transition-state theory on rev-vdW-DF2//r2SCAN+rVV10 predicts that the reaction LaCp3 → C15H14La* + H* (by C-H scission, on the surface's metal atoms; LaCp3 = tris(cyclopentadienyl)lanthanum) on bare TiN(100) surface (1.16 nm² cell, gas at 10 Pa) (remark: this method missed its lab check on sticking probabilities) has an Arrhenius activation energy of the surface reaction starting from the adsorbed state at 250 °C of 1.03 eV, a log10[k(250 °C)/s⁻¹] for the adsorbed precursor state reacting of 3.7, a log k_b (base 10, backward reaction, s⁻¹) at 250 °C of 3.4 and a log10 of the reaction probability per surface collision at 250 °C of -6.0. transition-state theory on r2SCAN+rVV10 predicts that the reaction Hf(NMe2)4 → HfC8H24N4(H)* (in which the surface's O-H bond parts, with what it took from the surface in brackets; Hf(NMe2)4 = tetrakis(dimethylamido)hafnium) at a full inhibitor layer of benzotriazole (bound by benzotriazole + OH* → C6H4N3* + H2O; 4.2 per nm²) on amorphous HfO2 with 6.7 OH/nm² (1.19 nm² cell, gas at 10 Pa) (remark: not checked against measurements; one patch of a glass that a learned potential made; the inhibitors move aside, over an unknown barrier; with estimated vibrations) has an Arrhenius activation energy of the surface reaction starting from the adsorbed state at 250 °C of 2.28 eV, a log10 of the first-order pre-exponential factor for reaction of the adsorbed species in s⁻¹ at 250 °C of 9.9, a log10[k(250 °C)/s⁻¹] for the adsorbed precursor state reacting of -12.1 and a log10 of the reaction probability per surface collision at 250 °C of -24.1. transition-state theory on optB88-vdW//r2SCAN+rVV10 predicts that the reaction PH2(tBu) → PH(tBu)* + H* (PH2(tBu) = (tert-butyl)phosphine) on Si0.5Ge0.5(100)-(2×1):H (1 H per dimer atom) (1.22 nm² cell, gas at 10 Pa) (remark: r2SCAN+rVV10 missed its lab check on sticking probabilities; one random arrangement of the alloy) has an Arrhenius activation energy of the surface reaction starting from the adsorbed state at 250 °C of 0.81 eV, a log10[k(250 °C)/s⁻¹] for the adsorbed precursor state reacting of 4.2, a log k_b (base 10, backward reaction, s⁻¹) at 250 °C of 4.4 and a log10 of the forward turnover frequency in s⁻¹ at 250 °C, neglecting the reverse reaction of -4.1. transition-state theory on r2SCAN+rVV10 gives the reaction MoCl5 → MoCl5* (between the inhibitors) at a full inhibitor layer of FC6H4NH2 (bound by FC6H4NH2 → C6H5NF* + ½ H2; 2.7 per nm²) on bare W(110) (1.48 nm² cell, gas at 10 Pa) (remark: not checked against measurements; each molecule is taken to wait as the bound ion; from a constrained structure, not a true saddle; the adsorbed precursor is ionized, so this holds only at about one per cell; the inhibitors move aside, over an unknown barrier; the top may be a constrained point on the way into the layer; with estimated vibrations) an Arrhenius activation energy of the surface reaction starting from the adsorbed state at 400 °C of 1.48 eV, a log10 of the first-order pre-exponential factor for reaction of the adsorbed species in s⁻¹ at 400 °C of 11.8 and a log10[k(400 °C)/s⁻¹] for the adsorbed precursor state reacting of 0.7. transition-state theory on r2SCAN+rVV10 predicts that the reaction O-H* + RuCpEt(CO)2 → O-RuEt(CO)2* + CpH (RuCpEt(CO)2 = dicarbonyl(cyclopentadienyl)(ethyl)ruthenium) at a full inhibitor layer of acetic acid (bound by AcOH + OH* → C2H3O2* + H2O; 3.4 per nm²) on amorphous SiO2 with 4.1 OH/nm² (1.45 nm² cell, gas at 10 Pa) (remark: not checked against measurements; one patch of a glass that a learned potential made; the slab has a lower form; with estimated vibrations) has an Arrhenius activation energy of the surface reaction starting from the adsorbed state at 250 °C of 2.28 eV, a log10 of the first-order pre-exponential factor for reaction of the adsorbed species in s⁻¹ at 250 °C of 12.0, a log10[k(250 °C)/s⁻¹] for the adsorbed precursor state reacting of -10.0, a log k_b (base 10, backward reaction, s⁻¹) at 250 °C of 3.0 and a log10 of the reaction probability per surface collision at 250 °C of -21.9. transition-state theory on optB88-vdW//r2SCAN+rVV10 predicts that the reaction RuCp2 → C10H9Ru* + H* (by C-H scission, and then H2O leaves to the gas, taking the surface's OH with it; RuCp2 = bis(cyclopentadienyl)ruthenium) on a-MoO3 surface (4.1 OH nm⁻²) representing the native oxide of molybdenum (1.46 nm² cell, gas at 10 Pa) (remark: r2SCAN+rVV10 missed its lab check on sticking probabilities; a lower path may exist; a spin crossing wasn't calculated; a structure isn't fully relaxed; an electron probably moves on adsorption; from a constrained structure, not a true saddle; its electronic state is in doubt; one patch of a glass that a learned potential made; the adsorbed molecule is an ion; the path was followed in a higher electronic state; with estimated vibrations) has an Arrhenius activation energy of the surface reaction starting from the adsorbed state at 250 °C of 1.48 eV and a log10[k(250 °C)/s⁻¹] for the adsorbed precursor state reacting of -2.2. transition-state theory on optB88-vdW//r2SCAN+rVV10 predicts that the reaction SiH(NMe2)3 → Si(NMe2)3* + H* (SiH(NMe2)3 = tris(dimethylamino)silane) at a full inhibitor layer of butanethiol (bound by BuSH → C4H9S* + ½ H2; 6.1 per nm²), less one molecule per cell, on bare copper(111) (1.48 nm² cell, gas at 10 Pa) (remark: not checked against measurements; a surface atom is drawn up, over an unknown barrier; from a constrained structure, not a true saddle; with estimated vibrations) has an Arrhenius activation energy of the surface reaction starting from the adsorbed state at 250 °C of 3.08 eV, a log10[k(250 °C)/s⁻¹] for the adsorbed precursor state reacting of -17.6 and a log10 of the reaction probability per surface collision at 250 °C of -30.1. transition-state theory on ωB97M-V//r2SCAN+rVV10 gives the reaction O-H* + Ru(dmpd)2 → O-Ru(dmpd)* + Hdmpd (Ru(dmpd)2 = bis(2,4-dimethylpentadienyl)ruthenium) on amorphous Al2O3 with 7.2 OH per nm² (2.22 nm² cell, gas at 10 Pa) (remark: r2SCAN+rVV10 missed its lab check on sticking probabilities; a lower path may exist; one patch of a glass that a learned potential made; the saddle may be that of another motion; the slab has a lower form) an Arrhenius activation energy of the surface reaction starting from the adsorbed state at 250 °C of 1.32 eV, a log10[k(250 °C)/s⁻¹] for the adsorbed precursor state reacting of -0.8, a log k_b (base 10, backward reaction, s⁻¹) at 250 °C of 8.3 and a log10 of the reaction probability per surface collision at 250 °C of -7.9. transition-state theory on HSE06-D3(BJ)//r2SCAN+rVV10 predicts that the reaction [C2H4S2]H* + Hf(NMe2)4 → [C2H4S2]Hf(NMe2)3* + HNMe2 (Hf(NMe2)4 = tetrakis(dimethylamido)hafnium) at a full inhibitor layer of 1,2-ethanedithiol (bound by ethanedithiol + NH2* → C2H5S2* + NH3; 3.4 per nm²), less one molecule per cell, on a-Si3N4 with 4.3 NH2/nm² and 4.3 NH/nm² (1.16 nm² cell, gas at 10 Pa) (remark: not checked against measurements; its edge-sharing tetrahedra may be unusually reactive; one patch of a glass that a learned potential made; the reference layer relaxed to a lower form; the slab has a lower form; with estimated vibrations) has an Arrhenius activation energy of the surface reaction starting from the adsorbed state at 250 °C of 0.26 eV, a log10[k(250 °C)/s⁻¹] for the adsorbed precursor state reacting of 10.6, a log k_b (base 10, backward reaction, s⁻¹) at 250 °C of 7.1 and a log10 of the reaction probability per surface collision at 250 °C of -0.7. transition-state theory on optB88-vdW//r2SCAN+rVV10 gives the reaction O-H* + Hf(NMe2)4 → O-Hf(NMe2)3* + HNMe2 (Hf(NMe2)4 = tetrakis(dimethylamido)hafnium) on hydroxyl-covered hexagonal La2O3(0001) (OH coverage 10.0 nm⁻²) (1.20 nm² cell, gas at 10 Pa) (remark: r2SCAN+rVV10 missed its lab check on sticking probabilities; a lower path may exist; includes a rearrangement of the surface; other bonds change too; the slab has a lower form; the surface has many forms, and lower ones may exist) an Arrhenius activation energy of the surface reaction starting from the adsorbed state at 250 °C of 0.12 eV and a log10[k(250 °C)/s⁻¹] for the adsorbed precursor state reacting of 11.8. transition-state theory on rev-vdW-DF2//r2SCAN+rVV10 predicts that the reaction HfCp2Me2 → C12H15Hf* + H* (by C-H scission; HfCp2Me2 = bis(cyclopentadienyl)dimethylhafnium) at a full inhibitor layer of (dimethylamino)trimethylsilane (bound by SiMe3(NMe2) → SiC5H14N* + ½ H2; 1.9 per nm²), less one molecule per cell, on bare ruthenium(0001) (1.57 nm² cell, gas at 10 Pa) (remark: not checked against measurements; an unconfirmed saddle; the inhibitors move aside, over an unknown barrier; with estimated vibrations) has an Arrhenius activation energy of the surface reaction starting from the adsorbed state at 250 °C of 0.18 eV, a log10[k(250 °C)/s⁻¹] for the adsorbed precursor state reacting of 11.4 and a log10 of the reaction probability per surface collision at 250 °C of 0.0. transition-state theory on optB88-vdW//r2SCAN+rVV10 predicts that the reaction Hf(NMe2)4 → C8H23HfN4* + H* (by C-H scission, on the surface's metal atoms; Hf(NMe2)4 = tetrakis(dimethylamido)hafnium) at a full inhibitor layer of aniline (bound by aniline → C6H6N* + ½ H2; 3.9 per nm²), less one molecule per cell, on 0.50 ML O/Mo(110) in the (2×1) phase (3-fold hollow sites) (1.82 nm² cell, gas at 10 Pa) (remark: not checked against measurements; with estimated vibrations) has an Arrhenius activation energy of the surface reaction starting from the adsorbed state at 250 °C of 0.58 eV, a log10[k(250 °C)/s⁻¹] for the adsorbed precursor state reacting of 2.2, a log k_b (base 10, backward reaction, s⁻¹) at 250 °C of 10.0 and a log10 of the reaction probability per surface collision at 250 °C of -7.2. transition-state theory on r2SCAN+rVV10 predicts that the reaction O-H* + MoOCl4 → O-MoOCl3* + HCl on amorphous InGaZnO4 with 6.9 OH per nm² (1.16 nm² cell, gas at 10 Pa) (remark: this method missed its lab check on sticking probabilities; a higher saddle may lie on the way; an unconfirmed saddle; from a constrained structure, not a true saddle; includes a rearrangement of the surface; one patch of a glass that a learned potential made; the adsorbed molecule has a nearly broken bond; the slab has a lower form; with estimated vibrations) has an Arrhenius activation energy of the surface reaction starting from the adsorbed state at 250 °C of 1.63 eV, a log10 of the first-order pre-exponential factor for reaction of the adsorbed species in s⁻¹ at 250 °C of 13.6 and a log10[k(250 °C)/s⁻¹] for the adsorbed precursor state reacting of -2.1. transition-state theory on optB88-vdW//r2SCAN+rVV10 predicts that the reaction Si-H* + MoOCl4 → Si-Cl* + MoHOCl3 on H-terminated Si(100)-(2×1), one H per surface dimer atom (1.18 nm² cell, gas at 10 Pa) (remark: r2SCAN+rVV10 missed its lab check on sticking probabilities; an electron probably moves on adsorption) has an Arrhenius activation energy of the surface reaction starting from the adsorbed state at 250 °C of 0.85 eV and a log10[k(250 °C)/s⁻¹] for the adsorbed precursor state reacting of 4.0. transition-state theory on optB88-vdW//r2SCAN+rVV10 predicts that the reaction [C4H9O3P]H* + HfCl4 → [C4H9O3P]HfCl3* + HCl at a full inhibitor layer of butylphosphonic acid (bound by BuPO3H2 → PC4H10O3* + ½ H2; 5.2 per nm²), less one molecule per cell, on distorted bare cubic TaN(100) surface (1.54 nm² cell, gas at 10 Pa) (remark: not checked against measurements; from a constrained structure, not a true saddle; its electronic state is in doubt; the ideal slab's distortion is peculiar to this cell; the reference layer relaxed to a lower form; with estimated vibrations) has an Arrhenius activation energy of the surface reaction starting from the adsorbed state at 250 °C of 2.00 eV, a log10[k(250 °C)/s⁻¹] for the adsorbed precursor state reacting of -7.7 and a log10 of the reaction probability per surface collision at 250 °C of -18.1. transition-state theory on optB88-vdW//r2SCAN+rVV10 gives the reaction O-H* + HfCp2Cl2 → O-Hf(C5H5)2Cl* + HCl (HfCp2Cl2 = dichlorobis(cyclopentadienyl)hafnium) on model ruthenium native oxide, disordered RuO2 on Ru(0001), OH density 3.8 per nm² (1.57 nm² cell, gas at 10 Pa) (remark: r2SCAN+rVV10 missed its lab check on sticking probabilities; a lower path may exist; includes a rearrangement of the surface; its electronic state is in doubt; one patch of a glass that a learned potential made) an Arrhenius activation energy of the surface reaction starting from the adsorbed state at 250 °C of 0.57 eV and a log10[k(250 °C)/s⁻¹] for the adsorbed precursor state reacting of 7.6. transition-state theory on HSE06-D3(BJ)//r2SCAN+rVV10 predicts that the reaction [C2H5O]* + Hf(NMe2)4 → NMe2* + [C2H5O]Hf(NMe2)3 (Hf(NMe2)4 = tetrakis(dimethylamido)hafnium) at a full inhibitor layer of ethanol (bound by EtOH + OH* → C2H5O* + H2O; 5.7 per nm²) on OH-terminated wz-CoO(0001), 5.7 bridge-bonded OH per nm², a model for cobalt's native oxide (1.40 nm² cell, gas at 10 Pa) (remark: not checked against measurements; an unconfirmed saddle; with estimated vibrations) has an Arrhenius activation energy of the surface reaction starting from the adsorbed state at 250 °C of 2.09 eV, a log10[k(250 °C)/s⁻¹] for the adsorbed precursor state reacting of -10.2 and a log10 of the reaction probability per surface collision at 250 °C of -23.8.